Calculated properties

Crystal & Space group & Functional & Result \\
\hline
Cu4SiS5 & I-4 & r2SCAN & density ρ 4.23 g cm⁻³; E_compound − E_competing phases 0 meV per atom; crystal binding energy relative to isolated atoms 3.98 eV/atom; electronic DOS g(EF) 0.61 per eV per atom \\
NdTh2As4 & I-42d & r2SCAN & density ρ 8.55 g cm⁻³; E_compound − E_competing phases 67 meV per atom; electronic DOS g(EF) 0.42 per eV per atom \\
Y6BeI12 & R-3 & r2SCAN & density ρ 4.62 g cm⁻³; crystal binding energy relative to isolated atoms 3.69 eV/atom \\
schafarzikite-type ZnSb2O4 & - & r2SCAN+rVV10 & density ρ 5.82 g cm⁻³; E_compound − E_competing phases -10 meV per atom; crystal binding energy relative to isolated atoms 4.19 eV/atom \\
Y2SeS2 & P-3m1 & r2SCAN & density ρ 4.33 g cm⁻³; E_compound − E_competing phases 74 meV per atom; crystal binding energy relative to isolated atoms 5.60 eV/atom \\
Ba2Pb5Te2 & P4/nmm, tetragonal & r2SCAN+rVV10 & density ρ 7.85 g cm⁻³; E_compound − E_competing phases 74 meV per atom; crystal binding energy relative to isolated atoms 3.62 eV/atom; electronic DOS g(EF) 0.35 per eV per atom \\
BeB2O4 & P-1, triclinic & r2SCAN & density ρ 3.16 g cm⁻³; E_compound − E_competing phases 20 meV per atom; crystal binding energy relative to isolated atoms 6.62 eV/atom \\
Pd5Ag3Au4 & Pmm2 & r2SCAN & density ρ 13.95 g cm⁻³; E_compound − E_competing phases -3 meV per atom; crystal binding energy relative to isolated atoms 3.67 eV/atom; electronic DOS g(EF) 0.25 per eV per atom \\
Mn4CoPd3 & Im-3m, cubic & r2SCAN & density ρ 8.67 g cm⁻³; E_compound − E_competing phases 97 meV per atom; crystal binding energy relative to isolated atoms 4.10 eV/atom; electronic DOS g(EF) 0.28 per eV per atom \\
CuNi6O12 & I41/amd, tetragonal & r2SCAN & density ρ 5.30 g cm⁻³; E_compound − E_competing phases 18 meV per atom; crystal binding energy relative to isolated atoms 4.39 eV/atom; electronic DOS g(EF) 0.10 per eV per atom \\
K2Cd2Te3 & C2/c, monoclinic & r2SCAN+rVV10 & density ρ 4.54 g cm⁻³; E_compound − E_competing phases 2 meV per atom; crystal binding energy relative to isolated atoms 2.60 eV/atom \\
ScTi2W3C6 & R3m, rhombohedral & PBEsol & density ρ 10.31 g cm⁻³; E_compound − E_competing phases 20 meV per atom; electronic DOS g(EF) 0.22 per eV per atom \\